Calculated properties

Compound; Symmetry; Method; Result
CoAuSe2; P63/mmc; DFT-r2SCAN; resistivity times mean free path along worst axis 574 ×10⁻¹⁶ Ω m²
orthorhombic CaYGa6; #25; DFT-r2SCAN; resistivity times mean free path along worst axis 31.2 ×10⁻¹⁶ Ω m²
monoclinic Mo2Ga3Al4; #12; DFT-r2SCAN; resistivity times mean free path along worst axis 26.6 ×10⁻¹⁶ Ω m²
tetragonal MgNiIrSn; #119; DFT-r2SCAN; resistivity times mean free path along worst axis 20.0 ×10⁻¹⁶ Ω m²
orthorhombic LaRh3Sb; #74; DFT-r2SCAN; resistivity times mean free path along worst axis 21.7 ×10⁻¹⁶ Ω m²
rhombohedral YScO2; #166; DFT-r2SCAN; resistivity times mean free path along worst axis 270 ×10⁻¹⁶ Ω m²
Y3MgPd2; P4/mmm; DFT-r2SCAN; resistivity times mean free path along worst axis 17.3 ×10⁻¹⁶ Ω m²
monoclinic La6Ge2TeSe3; #12; r2SCAN+rVV10; resistivity times mean free path along worst axis 32.0 ×10⁻¹⁶ Ω m²
monoclinic Rh4Pt3Sn; #12; DFT-r2SCAN; resistivity times mean free path along worst axis 10.2 ×10⁻¹⁶ Ω m²
rhombohedral Sc2Fe3Al; #166; DFT-r2SCAN; resistivity times mean free path along worst axis 23.2 ×10⁻¹⁶ Ω m²
Pt3Ga; I4/mcm; DFT-r2SCAN; resistivity times mean free path along worst axis 15.7 ×10⁻¹⁶ Ω m²
BaPtBi; P-6m2; r2SCAN+rVV10; "resistivity times mean free path along worst axis 412 ×10⁻¹⁶ Ω m²; spin polarisation of current -3 %"
tetragonal Y2CoRu3Si4; #115; DFT-r2SCAN; resistivity times mean free path along worst axis 15.7 ×10⁻¹⁶ Ω m²
tetragonal Hf4Ni15Al; #123; DFT-r2SCAN; "resistivity times mean free path along worst axis 121 ×10⁻¹⁶ Ω m²; spin polarisation of current 23 %"
La2ZnIn8; P4/mmm; DFT-r2SCAN; resistivity times mean free path along worst axis 18.3 ×10⁻¹⁶ Ω m²
tetragonal La2Y2CBi2; #139; r2SCAN+rVV10; "resistivity times mean free path along worst axis 31.3 ×10⁻¹⁶ Ω m²; spin polarisation of current 17 %"